DFT results

Calculations on the (001) surface of rock-salt SnSe (Fm-3m) (17.8 Å film) with MS2 yield a surface energy γ of 0.19 J m-2.
With GGA-PBE, we obtain for B82-Zr2Al (P63/mmc) (remark: doubtful: it includes the strain energy of another functional's geometry) a ΔHf of -0.35 eV per atom.
Calculations on a (11-20) slab of Fe3Ge2 (P-6m2) (5.9-Å-thick slab) with GGA-PBEsol yield a magnetization M of 1.12 Bohr magnetons per atom.
Calculations on indium substituting for manganese (In_Mn) in CdMnS2 (R3m) (dopant: In, 14.3%) with RPBE+U yield a net spin magnetisation per cell of 29.07 μB and a largest single-site spin moment (m_max) of 4.512 μB.